With r2SCAN+SOC, we obtain for Ti₃WC₃N [R3m] (remark: doubtful: it includes the strain energy of another functional's geometry) a ΔEf of -1.03 eV per atom. Calculations on MgCd2S3 [P-3m1] (+4.5% biaxial strain in the (0001) plane) with r2SCAN yield a lowest zone-center optical phonon frequency (negative if imaginary) of 70.99 cm^-1, an average ε∞ of 6.773 and a direction-averaged n(0) of 2.602.